Ge-O bond breaking by H2O2(aq), without O-O scission, in GeO2 modeled as a Ge(OGeH3)(OH)2-OGeH3 cluster, 3 additional explicit water molecules, 1 M etchant, associative mechanism
functional: ωB97M-V/SMD//B3LYP-D4
remark: this method missed its lab check
ΔE_elec of the reactant complex vs. separated reactants: -50.0 kJ mol⁻¹
electronic energy of TS1 (Ge–O bond formation and 3 H transfers) relative to the separated reactants: 11.5 kJ mol⁻¹
ΔE_elec of the first intermediate (adduct) vs. separated reactants: -27.0 kJ mol⁻¹
electronic energy of the addition intermediate Int2 relative to the separated-reactant asymptote: -30.9 kJ mol⁻¹
electronic energy of the second saddle point (Ge-O breaking) relative to the separated-reactant asymptote: -20.6 kJ mol⁻¹
electronic energy of the post-reactive complex measured from the reactants at infinite separation: -23.0 kJ mol⁻¹

aqueous cleavage of the P-O bond of [PH(O)2-OCH2CH3]⁻ by acid hydrolysis with H3O⁺, 3 extra explicit H2O, [etchant] = 1 M, direct route, no adduct
functional: ωB97M-V/SMD//B3LYP-D4
remark: this method missed its lab check
ΔE_elec of the reactant complex vs. separated reactants: -67.8 kJ mol⁻¹
electronic energy of the transition state relative to the separated reactants (P-O forms, P-O breaks and 2 H transfers): 35.1 kJ/mol
electronic energy of the post-reactive complex measured from the reactants at infinite separation: -75.6 kJ mol⁻¹

reaction of HF with GeCl(OH)2–OGeH3 (model compound for GeO2) that cleaves the Ge–O linkage in aqueous solution, 3 additional explicit water molecules, 1 M etchant, associative mechanism
functional: ωB97M-V/SMD//B3LYP-D4
remark: this method missed its lab check
ΔE_elec of the reactant complex vs. separated reactants: -35.9 kJ mol⁻¹
electronic energy of TS1 (Ge–F bond formation and 2 H transfers) relative to the separated reactants: -25.9 kJ mol⁻¹
ΔE_elec of the first intermediate (adduct) vs. separated reactants: -58.7 kJ mol⁻¹
E_el(TS2, H transfer) − E_el(separated reactants): -47.1 kJ mol⁻¹
electronic energy of the addition intermediate Int2 relative to the separated-reactant asymptote: -55.3 kJ mol⁻¹
electronic energy of TS3 (Ge-O bond cleavage) relative to the separated reactants: -33.8 kJ mol⁻¹

aqueous cleavage of the Si-C bond of SiF-CH2 at a corner of the cage Si4(CH2)6, whose other corners bear H (a cluster model of SiC) by HF, 3 additional explicit water molecules, 1 M etchant, associative mechanism
functional: ωB97M-V/SMD//B3LYP-D4
remark: this method missed its lab check
ΔE_elec of the reactant complex vs. separated reactants: -23.0 kJ mol⁻¹
electronic energy ΔE of the addition intermediate referenced to the free reactants: 74.0 kJ mol⁻¹
relative electronic energy of TS2 (Si–C scission with 2 H transfers, separated reactants = 0): 127.8 kJ mol⁻¹
electronic energy of the post-reactive complex measured from the reactants at infinite separation: -104.9 kJ mol⁻¹

the aqueous cleavage of the Si-H bond of SiH(SiH3)2-H (a cluster model of silicon) by F⁻, no further explicit waters, etchant at 1 mol/L
functional: ωB97M-V/SMD//B3LYP-D4
remark: this method missed its lab check; with so few waters the separated reactants lie too high, so the etchant seems too reactive
ΔE_elec of the reactant complex vs. separated reactants: -2.4 kJ mol⁻¹
electronic energy of the post-reactive complex measured from the reactants at infinite separation: 46.2 kJ mol⁻¹

hydrolytic Si–O scission aided by NH3(aq) in the Si(CH3)3-OSiH3 cluster representing a low-k SiCOH dielectric, 3 extra explicit H2O, [etchant] = 1 M, direct route, no adduct
functional: ωB97M-V/SMD//B3LYP-D4
remark: this method missed its lab check
ΔE_elec of the reactant complex vs. separated reactants: -30.1 kJ mol⁻¹
electronic energy of the transition state relative to the separated reactants (Si-O forms, Si-O breaks and H transfer): 34.7 kJ/mol
electronic energy of the post-reactive complex measured from the reactants at infinite separation: -31.2 kJ mol⁻¹

the aqueous oxidation of the Ge-H bond of Ge(SiH3)(OH)2-H (a cluster model of SiGe) by H2O2, 3 further explicit waters, etchant at 1 mol/L, one-step oxidation
functional: ωB97M-V/SMD//B3LYP-D4
remark: this method missed its lab check
ΔE_elec of the reactant complex vs. separated reactants: -43.8 kJ mol⁻¹
electronic energy of the post-reactive complex measured from the reactants at infinite separation: -430.9 kJ mol⁻¹

the aqueous cleavage of the Si-O bond of Si(NHSiH3)(OSiH3)(OH)-OSiH3 (a cluster model of silicon oxynitride) by water (helped by H3PO4), 3 further explicit waters, etchant at 1 mol/L, associative path
functional: ωB97M-V/SMD//B3LYP-D4
remark: this method missed its lab check
ΔE_elec of the reactant complex vs. separated reactants: -34.6 kJ mol⁻¹
ΔE‡_el (separated reactants → TS1, Si-O bond formation): -15.5 kJ mol⁻¹
ΔE_elec of the first intermediate (adduct) vs. separated reactants: -29.0 kJ mol⁻¹
ΔE_elec of transition state TS2 (2-fold H transfer) vs. separated reactants: -19.4 kJ mol⁻¹
electronic energy of the addition intermediate Int2 relative to the separated-reactant asymptote: -44.1 kJ mol⁻¹
electronic energy of the third transition state (2 hydrogen transfers) with respect to the isolated reactants: 3.3 kJ mol⁻¹

the aqueous cleavage of the Ge-Si bond of Ge(GeH3)2(OH)-SiH3 (a cluster model of SiGe) by OH⁻, 3 further explicit waters, etchant at 1 mol/L, associative path
functional: ωB97M-V/SMD//B3LYP-D4
remark: this method missed its lab check
ΔE_elec of the reactant complex vs. separated reactants: -53.8 kJ mol⁻¹
electronic energy of TS1 (Ge–O bond formation and H transfer) relative to the separated reactants: -27.3 kJ mol⁻¹
ΔE_elec of the first intermediate (adduct) vs. separated reactants: -37.9 kJ mol⁻¹
electronic energy of the second saddle point (Ge-Si breaking) relative to the separated-reactant asymptote: 17.8 kJ mol⁻¹
E_elec rel. to isolated reactants (2nd intermediate, bond broken, new group on centre): 10.4 kJ mol⁻¹
third-step (H transfer) transition-state electronic energy relative to the reactants at infinite separation: 37.3 kJ mol⁻¹

aqueous-phase rupture of the Si–O linkage in SiF3-OGe(OH)3, a cluster mimicking the oxide on SiGe, by the OH⁻ anion, 3 additional explicit water molecules, 1 M etchant, associative mechanism
functional: ωB97M-V/SMD//B3LYP-D4
remark: this method missed its lab check
ΔE_elec of the reactant complex vs. separated reactants: -102.0 kJ mol⁻¹
electronic energy of TS1 (Si–O bond formation and H transfer) relative to the separated reactants: -93.6 kJ mol⁻¹
ΔE_elec of the first intermediate (adduct) vs. separated reactants: -179.2 kJ mol⁻¹
electronic energy of TS2 (Si–O bond formation) relative to separated reactants: -139.1 kJ mol⁻¹
electronic energy of the addition intermediate Int2 relative to the separated-reactant asymptote: -148.7 kJ mol⁻¹
electronic energy of the third transition state (3 hydrogen transfers) with respect to the isolated reactants: -107.9 kJ mol⁻¹

the aqueous cleavage of the Hf-O bond of HfF3-OSi(OH)3 (a cluster model of a silicate of Hf) by OH⁻, 3 further explicit waters, etchant at 1 mol/L, hydrolysis
functional: ωB97M-V/SMD//B3LYP-D4
remark: this method missed its lab check; includes the metal's uptake of water; the metal may hold too few waters; forms with a further bridge, which can be much lower, were left out
ΔE_elec of the reactant complex vs. separated reactants: -229.3 kJ mol⁻¹
electronic energy of the post-reactive complex measured from the reactants at infinite separation: -207.0 kJ mol⁻¹

aqueous cleavage of the Si-N bond of Si(NH2)3-NH2 (a cluster model of silicon nitride) by water (helped by acetic acid), 3 additional explicit water molecules, 1 M etchant, associative mechanism
functional: ωB97M-V/SMD//B3LYP-D4
remark: this method missed its lab check
ΔE_elec of the reactant complex vs. separated reactants: -67.5 kJ mol⁻¹
ΔE‡_el (separated reactants → TS1, Si-O bond formation): -45.1 kJ mol⁻¹
ΔE_elec of the first intermediate (adduct) vs. separated reactants: -75.0 kJ mol⁻¹
E_el(TS2, H transfer) − E_el(separated reactants): -75.6 kJ mol⁻¹
electronic energy of the addition intermediate Int2 relative to the separated-reactant asymptote: -84.4 kJ mol⁻¹
ΔE_elec of the adduct intermediate Int3 vs. separated reactants: -79.6 kJ mol⁻¹

hydrolytic cleavage of the Ge-Ge bond of GeH2(OH)-GeH3 in liquid water (cluster model for Ge), direct pathway with no adduct intermediate, in pure water, 3 extra water molecules treated explicitly
functional: ωB97M-V/SMD//B3LYP-D4
remark: this method missed its lab check
ΔE_elec of the reactant complex vs. separated reactants: -28.9 kJ mol⁻¹
electronic energy of the first transition state relative to the separated reactants (Ge-O forms, Ge-Ge breaks and H transfer): 108.5 kJ/mol
intermediate's electronic energy (after bond scission and attachment of a new group to the center) referenced to the reactants at infinite separation: 86.8 kJ mol⁻¹
E_el(TS2, H transfer) − E_el(separated reactants): 94.1 kJ mol⁻¹
electronic energy of the post-reactive complex measured from the reactants at infinite separation: -26.5 kJ mol⁻¹

aqueous cleavage of the Si-O bond of SiF3-OSi(CH3)3 (a cluster model of a silylated oxide or low-k film) by acid hydrolysis with H3O⁺, 3 additional explicit water molecules, 1 M etchant, associative mechanism
functional: ωB97M-V/SMD//B3LYP-D4
remark: this method missed its lab check
ΔE_elec of the reactant complex vs. separated reactants: -28.3 kJ mol⁻¹
ΔE_elec of the first intermediate (adduct) vs. separated reactants: -22.1 kJ mol⁻¹
E_el(TS2, H transfer) − E_el(separated reactants): -3.9 kJ mol⁻¹
electronic energy of the addition intermediate Int2 relative to the separated-reactant asymptote: -13.8 kJ mol⁻¹
third-step (H transfer) transition-state electronic energy relative to the reactants at infinite separation: -2.1 kJ mol⁻¹
electronic energy of the post-reactive complex measured from the reactants at infinite separation: -6.6 kJ mol⁻¹

Ge–Si bond cleavage in GeH(SiH3)(OH)-SiH3 (a cluster model of SiGe) by F⁻ in aqueous solution, 3 extra explicit H2O, [etchant] = 1 M, direct route, no adduct
functional: ωB97M-V/SMD//B3LYP-D4
remark: this method missed its lab check
ΔE_elec of the reactant complex vs. separated reactants: -40.8 kJ mol⁻¹
intermediate's electronic energy (after bond scission and attachment of a new group to the center) referenced to the reactants at infinite separation: 66.5 kJ mol⁻¹
E_el(TS2, H transfer) − E_el(separated reactants): 87.8 kJ mol⁻¹
electronic energy of the post-reactive complex measured from the reactants at infinite separation: -37.3 kJ mol⁻¹

SiON wet-etch step in which HF and H3O⁺ jointly cleave the Si-O bond of the model cluster Si(NHSiH3)(OSiH3)(OH)-OSiH3 in water, explicit solvation by 3 extra waters, 1 molar etchant in preassociated form, associative channel
functional: ωB97M-V/SMD//B3LYP-D4
remark: this method missed its lab check
ΔE_elec of the reactant complex vs. separated reactants: -45.3 kJ mol⁻¹
electronic energy of TS1 (Si–F bond formation and H transfer) relative to the separated reactants: -44.0 kJ mol⁻¹
electronic energy ΔE of the addition intermediate referenced to the free reactants: -97.1 kJ mol⁻¹
electronic energy of the second transition state (Si–O bond breaking with hydrogen transfer) with respect to the isolated reactants: -43.6 kJ mol⁻¹
electronic energy of the post-reactive complex measured from the reactants at infinite separation: -55.9 kJ mol⁻¹

the aqueous cleavage of the Ge-H bond of GeH(GeH3)F-H (a cluster model of germanium) by HF, 3 further explicit waters, etchant at 1 mol/L, associative path
functional: ωB97M-V/SMD//B3LYP-D4
remark: this method missed its lab check
ΔE_elec of the reactant complex vs. separated reactants: -24.1 kJ mol⁻¹
electronic energy of TS1 (Ge–F bond formation and 2 H transfers) relative to the separated reactants: -11.1 kJ mol⁻¹
electronic energy ΔE of the addition intermediate referenced to the free reactants: -10.5 kJ mol⁻¹
E_el(TS2, Ge–H breaking and H transfer) − E_el(separated reactants): 82.7 kJ mol⁻¹
electronic energy of the post-reactive complex measured from the reactants at infinite separation: -33.9 kJ mol⁻¹

aqueous cleavage of the Ga-O bond of [Ga(OH)3-OSi(OH)3]⁻ (a cluster model of a silicate of Ga) by H2O2 (keeping its O-O bond), 3 additional explicit water molecules, 1 M etchant, pathway in which the metal first binds the incoming group
functional: ωB97M-V/SMD//B3LYP-D4
remark: this method missed its lab check; includes the metal's uptake of water; the metal may hold too few waters; forms with a further bridge, which can be much lower, were left out
ΔE_elec of the reactant complex vs. separated reactants: -75.9 kJ mol⁻¹
electronic energy of TS1 (Ga–O bond formation and H transfer) relative to the separated reactants: -14.9 kJ mol⁻¹
electronic energy ΔE of intermediate 1 (bond unbroken, new ligand other than H₂O on the metal centre) with respect to the free reactants: -67.2 kJ mol⁻¹
ΔE_elec of transition state TS2 (2-fold H transfer) vs. separated reactants: 8.2 kJ mol⁻¹
electronic energy change from separated reactants to the second intermediate, in which the metal has gained a ligand other than water and the bond is still intact: -25.4 kJ mol⁻¹
electronic energy of TS3 (Ga-O bond cleavage) relative to the separated reactants: -25.7 kJ mol⁻¹

the aqueous cleavage of the Si-Si bond of Si(SiH3)2(OH)-SiH3 (a cluster model of silicon) by F⁻, 2 further explicit waters, etchant at 1 mol/L, associative path
functional: ωB97M-V/SMD//B3LYP-D4
remark: this method missed its lab check
ΔE_elec of the reactant complex vs. separated reactants: -50.3 kJ mol⁻¹
ΔE‡_el (separated reactants → TS1, Si-F bond formation): -32.6 kJ mol⁻¹
ΔE_elec of the first intermediate (adduct) vs. separated reactants: -38.7 kJ mol⁻¹
ΔE‡_elec (separated reactants → TS2, Si–Si bond rupture): -11.2 kJ mol⁻¹
E_elec rel. to isolated reactants (2nd intermediate, bond broken, new group on centre): -10.6 kJ mol⁻¹
third-step (H transfer) transition-state electronic energy relative to the reactants at infinite separation: -2.6 kJ mol⁻¹

the aqueous cleavage of the Si-O bond of Si(CH3)-O at a corner of the cage Si4O6, whose other corners bear H (a cluster model of a low-k organosilicate) by HF2⁻, 3 further explicit waters, etchant at 1 mol/L, associative path
functional: ωB97M-V/SMD//B3LYP-D4
remark: this method missed its lab check
ΔE_elec of the reactant complex vs. separated reactants: -27.6 kJ mol⁻¹
ΔE‡_el (separated reactants → TS1, Si-F bond formation): -18.8 kJ mol⁻¹
electronic energy ΔE of the addition intermediate referenced to the free reactants: -35.1 kJ mol⁻¹
relative electronic energy of TS2 (Si–O scission with 2 H transfers, separated reactants = 0): -23.4 kJ mol⁻¹
electronic energy of the post-reactive complex measured from the reactants at infinite separation: -101.4 kJ mol⁻¹

aqueous etch step in which H2O, aided by the F⁻ ion, breaks the Si-O bond of the SiO2 model cluster Si(OSiH3)(OH)2-OSiH3, 3 additional explicit water molecules, 1 M etchant, associative mechanism
functional: ωB97M-V/SMD//B3LYP-D4
remark: this method missed its lab check
ΔE_elec of the reactant complex vs. separated reactants: -60.9 kJ mol⁻¹
ΔE‡_el (separated reactants → TS1, Si-O bond formation): -23.7 kJ mol⁻¹
ΔE_elec of the first intermediate (adduct) vs. separated reactants: -29.6 kJ mol⁻¹
E_el(TS2, H transfer) − E_el(separated reactants): -11.8 kJ mol⁻¹
electronic energy of the addition intermediate Int2 relative to the separated-reactant asymptote: -17.7 kJ mol⁻¹
third-step (H transfer) transition-state electronic energy relative to the reactants at infinite separation: -4.7 kJ mol⁻¹

Si–N bond-breaking reaction between H2PO4⁻ and a cluster mimicking silicon nitride (Si(OH)3-NHSiH3) under aqueous conditions, 3 additional explicit water molecules, 1 M etchant, associative mechanism
functional: ωB97M-V/SMD//B3LYP-D4
remark: this method missed its lab check
ΔE_elec of the reactant complex vs. separated reactants: -54.9 kJ mol⁻¹
electronic energy of TS1 (Si–O bond formation and H transfer) relative to the separated reactants: -6.6 kJ mol⁻¹
electronic energy ΔE of the addition intermediate referenced to the free reactants: -75.1 kJ mol⁻¹
electronic energy of the second saddle point (Si-N breaking) relative to the separated-reactant asymptote: -53.9 kJ mol⁻¹
electronic energy of the post-reactive complex measured from the reactants at infinite separation: -88.2 kJ mol⁻¹

the aqueous oxidation of the Ga-P bond of Ga(OH)2(H2O)-PH2 (a cluster model of GaP) by Br2, 3 further explicit waters, etchant at 1 mol/L, multistep oxidation
functional: ωB97M-V/SMD//B3LYP-D4
remark: this method missed its lab check; includes the metal's uptake of water; the metal may hold too few waters
ΔE_elec of the reactant complex vs. separated reactants: -59.7 kJ mol⁻¹
electronic energy of the first intermediate relative to the separated reactants (with the bond whole and no new group other than water on the metal after the oxidant has split): -218.9 kJ/mol
electronic energy of the second intermediate relative to the separated reactants (with the bond whole and no new group other than water on the metal after the oxidant has split): -232.8 kJ/mol
electronic energy of the third intermediate relative to the separated reactants (with the bond whole and a new group other than water on the metal after the oxidant has split): -246.7 kJ/mol
electronic energy of the fourth transition state (Ga–P bond breaking) with respect to the isolated reactants: -233.5 kJ mol⁻¹
electronic energy of the post-reactive complex measured from the reactants at infinite separation: -350.9 kJ mol⁻¹

Si–N bond cleavage in Si(CH3)3-NHSiH3 (a cluster model of SiCN) by F⁻ in aqueous solution, 3 extra explicit H2O, [etchant] = 1 M, direct route, no adduct
functional: ωB97M-V/SMD//B3LYP-D4
remark: this method missed its lab check
ΔE_elec of the reactant complex vs. separated reactants: -30.6 kJ mol⁻¹
electronic energy of the transition state relative to the separated reactants (Si-F forms, Si-N breaks and H transfer): 49.1 kJ/mol
electronic energy of the post-reactive complex measured from the reactants at infinite separation: 1.1 kJ mol⁻¹

aqueous cleavage of the Ge-F bond of Ge(OH)3-F by H2O2 (keeping its O-O bond), 3 additional explicit water molecules, 1 M etchant, associative mechanism
functional: ωB97M-V/SMD//B3LYP-D4
remark: this method missed its lab check
ΔE_elec of the reactant complex vs. separated reactants: -48.1 kJ mol⁻¹
ΔE‡_el (separated reactants → TS1, Ge-O bond formation): -27.2 kJ mol⁻¹
ΔE_elec of the first intermediate (adduct) vs. separated reactants: -42.7 kJ mol⁻¹
E_el(TS2, H transfer) − E_el(separated reactants): -32.9 kJ mol⁻¹
electronic energy of the addition intermediate Int2 relative to the separated-reactant asymptote: -40.1 kJ mol⁻¹
electronic energy of the third transition state relative to the separated reactants (Ge-F breaks and 2 H transfers): -4.9 kJ/mol

the aqueous cleavage of the Ti-N bond of Ti(OH)3-NHTi(OH)3 (a cluster model of the oxidised surface of a nitride of Ti) by NH3, 3 further explicit waters, etchant at 1 mol/L, a path on which the metal first binds the new group
functional: ωB97M-V/SMD//B3LYP-D4
remark: this method missed its lab check; includes the metal's uptake of water; the metal may hold too few waters; forms with a further bridge, which can be much lower, were left out
ΔE_elec of the reactant complex vs. separated reactants: -117.8 kJ mol⁻¹
ΔE‡_el (separated reactants → TS1, Ti-N bond formation): -50.9 kJ mol⁻¹
relative electronic energy of the intermediate with the bond uncleaved and a new ligand other than water at the metal center (separated reactants = 0): -99.3 kJ mol⁻¹
electronic energy of the second saddle point (Ti-N breaking) relative to the separated-reactant asymptote: -78.1 kJ mol⁻¹
electronic energy of the post-reactive complex measured from the reactants at infinite separation: -138.4 kJ mol⁻¹

aqueous-phase reaction of HF with the cyclic silicon nitride cluster Si(OH)2NH(SiH2NH)2 that breaks the Si–N bond of Si(OH)2-NH, 3 additional explicit water molecules, 1 M etchant, associative mechanism
functional: ωB97M-V/SMD//B3LYP-D4
remark: this method missed its lab check
ΔE_elec of the reactant complex vs. separated reactants: -41.6 kJ mol⁻¹
ΔE‡_el (separated reactants → TS1, Si-F bond formation): -23.5 kJ mol⁻¹
electronic energy ΔE of the addition intermediate referenced to the free reactants: -83.4 kJ mol⁻¹
electronic energy of the second saddle point (Si-N breaking) relative to the separated-reactant asymptote: -70.5 kJ mol⁻¹
electronic energy of the post-reactive complex measured from the reactants at infinite separation: -106.2 kJ mol⁻¹

Ge-H bond scission by HF in GeH(GeH3)(OH)-H (a Ge model cluster) in water, 3 extra explicit H2O, [etchant] = 1 M, direct route, no adduct
functional: ωB97M-V/SMD//B3LYP-D4
remark: this method missed its lab check
ΔE_elec of the reactant complex vs. separated reactants: -33.0 kJ mol⁻¹
electronic energy of the transition state relative to the separated reactants (Ge-F forms, Ge-H breaks and 4 H transfers): 82.6 kJ/mol
electronic energy of the post-reactive complex measured from the reactants at infinite separation: -41.4 kJ mol⁻¹

the aqueous cleavage of the Si-O bond of Si(CH3)(OH)2-OSiH3 (a cluster model of a low-k organosilicate) by HF2⁻, 3 further explicit waters, etchant at 1 mol/L, associative path
functional: ωB97M-V/SMD//B3LYP-D4
remark: this method missed its lab check
ΔE_elec of the reactant complex vs. separated reactants: -50.3 kJ mol⁻¹
electronic energy of TS1 (Si–F bond formation and H transfer) relative to the separated reactants: -6.0 kJ mol⁻¹
electronic energy ΔE of the addition intermediate referenced to the free reactants: -25.4 kJ mol⁻¹
electronic energy of the second transition state (Si–O bond breaking with hydrogen transfer) with respect to the isolated reactants: -19.5 kJ mol⁻¹
electronic energy of the post-reactive complex measured from the reactants at infinite separation: -55.3 kJ mol⁻¹

the aqueous cleavage of the Si-O bond of Si(CH3)3-OSi(OH)3 (a cluster model of a silylated oxide or low-k film) by H3PO4, 3 further explicit waters, etchant at 1 mol/L, direct path with no adduct
functional: ωB97M-V/SMD//B3LYP-D4
remark: this method missed its lab check
ΔE_elec of the reactant complex vs. separated reactants: -58.6 kJ mol⁻¹
electronic energy of the transition state relative to the separated reactants (Si-O forms, Si-O breaks and H transfer): 40.6 kJ/mol
electronic energy of the post-reactive complex measured from the reactants at infinite separation: -55.8 kJ mol⁻¹

the aqueous cleavage of the Hf-O bond of Hf(OH)3-OSi(OH)3 (a cluster model of a silicate of Hf) by HF with H3O⁺, 3 further explicit waters, etchant at 1 mol/L, its parts already together, a path on which the metal first binds the new group
functional: ωB97M-V/SMD//B3LYP-D4
remark: this method missed its lab check; includes the metal's uptake of water; the metal may hold too few waters; forms with a further bridge, which can be much lower, were left out
ΔE_elec of the reactant complex vs. separated reactants: -181.1 kJ mol⁻¹
ΔE‡_el (separated reactants → TS1, Hf-F bond formation): -166.4 kJ mol⁻¹
electronic energy ΔE of intermediate 1 (bond unbroken, new ligand other than H₂O on the metal centre) with respect to the free reactants: -225.3 kJ mol⁻¹
E_el(TS2, H transfer) − E_el(separated reactants): -178.9 kJ mol⁻¹
electronic energy change from separated reactants to the second intermediate, in which the metal has gained a ligand other than water and the bond is still intact: -186.8 kJ mol⁻¹
electronic energy of TS3 (Hf-O bond cleavage) relative to the separated reactants: -177.2 kJ mol⁻¹

Si–C bond cleavage by HF in the low-k organosilicate cluster model SiF3-CH3 in aqueous solution, 2 additional explicit water molecules, 1 M etchant, associative mechanism
functional: ωB97M-V/SMD//B3LYP-D4
remark: this method missed its lab check
ΔE_elec of the reactant complex vs. separated reactants: -14.9 kJ mol⁻¹
electronic energy of TS1 (Si–F bond formation and H transfer) relative to the separated reactants: -6.2 kJ mol⁻¹
electronic energy ΔE of the addition intermediate referenced to the free reactants: -22.1 kJ mol⁻¹
electronic energy of the second transition state relative to the separated reactants (Si-O forms, Si-C breaks and 2 H transfers): 91.5 kJ/mol
electronic energy of the post-reactive complex measured from the reactants at infinite separation: -109.5 kJ mol⁻¹